Calculated properties

## cubic CoSi₂ in Fm3̄m, dissolved Mo, chemical potentials bounded by the elemental phases or spontaneous vacancy formation, competing compounds not considered
r²SCAN results
remark: this method missed its lab check; this route is in doubt
equilibrium activation energy of diffusion by Co vacancies, from its most stable site (Co-rich): 6.18 eV
equilibrium activation energy of diffusion by Co vacancies, from its most stable site (Si-rich): 3.49 eV